Calculated properties

When CdHgSTe in P3m1 is calculated with HSE06, the theoretical energy gap is 0.28 eV. When CuAgRhCo in P1 is calculated with LDA, the theoretical energy gap is 0.00 eV. When calcium magnesium oxide in P4/mmm is calculated with HSE06, the theoretical energy gap is 4.71 eV. When Ga3P2N in Cmc21 is calculated with HSE06@PBE, the theoretical energy gap is 2.41 eV. When Cd6TeSSe4 in Cm is calculated with PBEsol, the theoretical energy gap is 0.33 eV. Experiment gives bulk InSb (ZnS type, F-43m) a band gap of 0.17 eV (298 K). When the (110) surface plane of zinc-blende indium antimonide (13.8 Å thick) is calculated with LAK, the theoretical energy gap is 0.88 eV. When a (100) film of HfO2 (about 10 Å thick, with Se for the outermost O) is calculated with HSE06@PBE, the theoretical energy gap is 1.24 eV. Measurements on bulk MgZn2 (P63/mmc) find a band gap of 0 eV (metallic, no gap). When the (10-10) surface of η-MgZn2 in P63/mmc (8.9 Å film) is calculated with PBEsol, the theoretical energy gap is 0.00 eV.